DFT results

CsZnBP₂O₈ (P1̄); r2SCAN; energy above the hull (EAH): 0.0 meV/atom; E_coh per atom: 5.33 eV/atom; crystal density: 3.54 g/cc [expt.: density 3.545 g/cm³ (triclinic, calculated from X-ray cell)]
Na₄CdP₂ (R3̄m); r2SCAN+rVV10; energy above the hull (EAH): 19 meV/atom; E_coh per atom: 2.29 eV/atom; crystal density: 2.44 g/cc
CsNiCl3 (P63/mmc); r2SCAN+U+rVV10; energy above the hull (EAH): 0.0 meV/atom; crystal density: 3.82 g/cc
NaBa₃SbO₆ (R3̄c); r2SCAN; energy above the hull (EAH): 0.0 meV/atom; E_coh per atom: 4.96 eV/atom; crystal density: 5.94 g/cc; DFT+SOC formation energy: -2.518 eV/atom